Calculated properties

HSE06 predicts that tetragonal La4Li2Pd3Pt3 (I4/mmm, No. 139) (remark: doubtful: it includes the strain energy of another functional's geometry) has an E_f of -0.9 eV/atom.

SG4 predicts that rhombohedral AuIRb2 (R-3m, No. 166) has an E_f of -0.7 eV/atom.

MS1 gives monoclinic Cd3MgSTe3 (Cm, No. 8) (remark: doubtful: it includes the strain energy of another functional's geometry) an E_f of -0.6 eV/atom.

r2SCAN+SOC predicts that monoclinic C3Si3Sn2 (Pm, No. 6) has an E_f of 0.4 eV/atom.

r2SCAN predicts that orthorhombic BGa3In2P6 (Pmm2, No. 25) has an E_f of -0.3 eV/atom.

BEEF-vdW predicts that MnS2 (P-3m1) has an E_f of -0.6 eV/atom. When MnS2 (hauerite, Pa-3) is measured, the formation enthalpy is -223.8 kJ/mol (298 K).

PBEsol predicts that monoclinic BiIn6Sb2SeTe2 (C2/m, No. 12) has an E_f of -0.2 eV/atom.

PET-OMat-S (machine-learned potential) predicts that Pb3MgSnS5 (R3m) has an E_f of -0.7 eV/atom.